Simulation summary

[HISS] low quartz (SiO2), complex of Sn replacing Si and Al replacing Si (Sn_Si–Al_Si), total magnetization (μB): 1 for q = 0, 0 for q = -1 (remark: the pair isn't bound at some charges): configuration coordinate displacement ΔQ for the 0/-1 transition = 2.93 amu^½ Å, maximum atomic displacement between charge states 0 and -1 = 0.19 Å